Simulation summary

Br<sub>3</sub>LiSn (Cm); r2SCAN+rVV10; theoretical electronic band gap 2.7 eV
La3B2N4 (Immm); r2SCAN+rVV10; magnetic moment 0.0 Bohr magnetons per atom
MgMo<sub>3</sub>N<sub>5</sub>Zn (P3m1); DFT-r2SCAN; enthalpy of formation -0.7 eV per atom
Hf2AsS2 (R-3m); r2SCAN, from the Fermi surface; average plasma frequency ω<sub>p</sub> 3.54 eV
Cs3RhClF5 (C2/m); r2SCAN+rVV10; mean atomic volume 23 Å³/atom
Na<sub>2</sub>O<sub>11</sub>Te<sub>4</sub> (Imm2); DFT-r2SCAN; magnetic moment 0.0 Bohr magnetons per atom
In3AsTe2Br2 (P3m1, no. 156); r2SCAN+rVV10; mean atomic volume 34 Å³/atom
Li<sub>2</sub>PdSn<sub>2</sub> (I4<sub>1</sub>/amd); DFT-r2SCAN; ρ<sub>calc</sub> 6.05 g/cc; formation energy with respect to competing phases -18 meV atom⁻¹; energy of cohesion 3.26 eV per atom; DOS(E<sub>F</sub>) 0.33 per eV per atom
RhO(OH) (Pmn21); DFT-r2SCAN; maximum electromechanical coupling coefficient k_t² 1.3 %; maximum longitudinal piezoelectric coefficient d<sub>33</sub> 1.6 pC/N; e<sub>33</sub>,max 0.74 C/m2; maximum e<sub>31</sub>,f 0.54 C/m2; highest longitudinal piezoelectric g constant 12.2 mV m/N; highest thin-film figure of merit for energy harvesting (e31,f²/ε) 2.6 GPa
MoZnAl2 (I4/mmm); DFT-r2SCAN; enthalpy of formation -0.3 eV per atom
RbCu4SeS2 (Cmcm); r2SCAN+rVV10; mean atomic volume 20 Å³/atom
P<sub>2</sub>SrZn<sub>2</sub> (P-3m1); r2SCAN+rVV10; magnetic moment 0.0 Bohr magnetons per atom
K<sub>2</sub>P<sub>2</sub>Pd (Cmcm); DFT-r2SCAN; theoretical electronic band gap 1.4 eV
HgO<sub>6</sub>V<sub>2</sub> (P-1); r2SCAN+rVV10; ε(0) 12
Br<sub>5</sub>Nb (P-1); a symmetry test for polarity (on r2SCAN+rVV10's structure); intrinsic ferroelectric switching field E<sub>sw</sub> 0.0 MV/cm
BiRaSr (I4/mmm); r2SCAN+rVV10; enthalpy of formation -0.9 eV per atom
L12 Al<sub>3</sub>Y (Pm-3m), element: Al; PBEsol, harmonic; DFT-PBEsol per-axis ⟨u²⟩^(1/2) of Al at T = 298 K 0.089 Å
SiAsCl2 (C2/m); DD-RSH-CAM with spin-orbit coupling; theoretical energy by which the lowest direct gap exceeds the band gap with the DD-RSH-CAM functional 0.14 eV
Ba<sub>2</sub>HfO<sub>6</sub>Sb (R3m), gap: G0W0, wavelength: 589, thickness: 500; DFT-r2SCAN; theoretical Kane energy E<sub>P</sub> of the lowest direct interband transition 1.34 eV
OsP3 (P-1); DFT-r2SCAN; ρ<sub>calc</sub> 7.34 g/cc; formation energy with respect to competing phases 175 meV atom⁻¹; energy of cohesion 4.93 eV per atom; DOS(E<sub>F</sub>) 0.04 per eV per atom
Br<sub>6</sub>HgPbRb<sub>2</sub> (Fm-3m); r2SCAN+rVV10; hole effective mass in the heaviest direction 0.44 m_e; vertical energy spacing from the valence band edge to the next band below 1.10 eV; smallest splitting between the lowest and next conduction bands near the conduction band minimum 3.64 eV; minimum splitting between the top two valence bands near the VBM 1.00 eV; energy of the lowest opposite-spin conduction state above the conduction band minimum 0.00 eV; depth of the highest opposite-spin valence state below the valence band maximum 0.00 eV
KNi<sub>2</sub>Te<sub>2</sub> (I4/mmm); DFT-r2SCAN; theoretical electronic band gap 0.0 eV
RbCaRhH6 (R3m); DFT-HSE06; theoretical electronic band gap 4.5 eV
N<sub>3</sub>NbS<sub>3</sub>Ta<sub>2</sub> (Pmmn); DFT-r2SCAN; hole effective mass in the heaviest direction 3.44 m_e; vertical energy spacing from the valence band edge to the next band below 0.48 eV; smallest splitting between the lowest and next conduction bands near the conduction band minimum 0.03 eV; minimum splitting between the top two valence bands near the VBM 0.38 eV; energy of the lowest opposite-spin conduction state above the conduction band minimum 0.00 eV; depth of the highest opposite-spin valence state below the valence band maximum 0.00 eV